DFT results

At the DFT (r2SCAN) level, K2NiF4-type distrontium ruthenate(100) surface (t_film = 3.8 Å) shows a work function of 2.97 eV.
According to vdW-DF2, Fe2Mo(10-10) surface (space group P63/mmc, no. 194) (t_film = 12.0 Å) has a work function of 4.74 eV.
According to HISS, the (11-20) surface of CuAl4 (space group R-3m) (11.2 Å film) has a work function of 4.25 eV.
At the hybrid DFT (HSE06) level, the (100) surface of Zr2Ni2Sn (space group P42/mnm) (7.0 Å film) shows a work function of 3.60 eV.
According to vdW-DF3-opt1, Rh2Al3(10-10) surface (space group P-3m1, no. 164) (t_film = 10.8 Å) has a work function of 4.62 eV.
According to DFT (r2SCAN), CsCl-type YAl(110) surface (t_film = 7.6 Å) has a work function of 3.73 eV.
According to WC, a (100) film of Pd8SbTe2 (about 7 Å thick (on the ordered crystal's own axes), with Se for the outermost Te) has a work function of 4.76 eV.
According to optB88-vdW, Nb3WMo2(010) surface (space group Cm, no. 8) (t_film = 4.8 Å) has a work function of 3.79 eV.
At the DFT (PBEsol) level, Pd5Cu4(110) surface (space group I4/mmm, no. 139) (t_film = 17.0 Å) shows a work function of 5.10 eV.
According to DFT (PBEsol), a thin (111)-oriented layer of YbIn3 (about 8 Å thick, with lead in place of the outermost indium) (remark: doubtful) has a work function of 3.78 eV.
According to r²SCAN+rVV10, LaRhNiP2(100) surface (space group P4/nmm, no. 129) (t_film = 12.2 Å) has a work function of 3.90 eV.
According to r²SCAN+rVV10, RuNi5(010) surface (space group Pmmn, no. 59) (t_film = 11.2 Å) has a work function of 4.62 eV.
At the r²SCAN+SOC level, ScOsGe(10-10) surface (space group P-62m, no. 189) (t_film = 12.0 Å) (remark: doubtful: the k-mesh, or the interpolation on it, may be too coarse) shows a work function of 4.12 eV.
At the DFT-LDA level, a thin (100)-oriented layer of cobalt diselenide (CoSe2) (about 9 Å thick, with tellurium in place of the outermost selenium) shows a work function of 4.84 eV.
At the SCAN+rVV10 level, CoNi2InSb(11-20) surface (space group P-6m2, no. 187) (t_film = 6.2 Å) shows a work function of 4.59 eV.
According to DFT (r2SCAN), CaPb(110) surface (space group P4/mmm, no. 123) (t_film = 20.1 Å) has a work function of 3.02 eV.